DFT results

* rock-salt ScP (space group Fm-3m), electrons: HSE06 + SOC Seebeck coefficient at 600 K (doping 1e+18 per cm³) -9 μV/K, Seebeck coefficient at 600 K (doping 1e+19 per cm³) -9 μV/K, Seebeck coefficient at 600 K (doping 1e+20 per cm³) -10 μV/K, Seebeck coefficient at 600 K (doping 1e+21 per cm³) -15 μV/K
* strontium hydride iodide (space group P4/nmm), conduction-band electrons: HSE06 + SOC Seebeck coefficient at 600 K (doping 1e+18 per cm³) -556 μV/K, Seebeck coefficient at 600 K (doping 1e+19 per cm³) -360 μV/K, Seebeck coefficient at 600 K (doping 1e+20 per cm³) -183 μV/K, Seebeck coefficient at 600 K (doping 1e+21 per cm³) -68 μV/K
* C4H8Cl2GeO2 (space group C2/c), electrons: r²SCAN + SOC Seebeck coefficient at 600 K (doping 1e+18 per cm³) -707 μV/K, Seebeck coefficient at 600 K (doping 1e+19 per cm³) -508 μV/K, Seebeck coefficient at 600 K (doping 1e+20 per cm³) -312 μV/K, Seebeck coefficient at 600 K (doping 1e+21 per cm³) -126 μV/K
* 1T-HfS2 (space group P-3m1), holes: r²SCAN + SOC (remark: The undoped crystal's own electrons and holes change the coefficient by 10 μV/K or more up to 10¹⁸ per cm³ at 900 K, and the second set's often at heavier doping and lower temperature too. Those values hang on the gap, and on giving electrons and holes the same relaxation time. r2SCAN usually makes a gap too narrow. HSE06 gives these bands a gap of 1.84 eV) Seebeck coefficient at 600 K (doping 1e+18 per cm³) 651 μV/K, Seebeck coefficient at 600 K (doping 1e+19 per cm³) 452 μV/K, Seebeck coefficient at 600 K (doping 1e+20 per cm³) 256 μV/K, Seebeck coefficient at 600 K (doping 1e+21 per cm³) 95 μV/K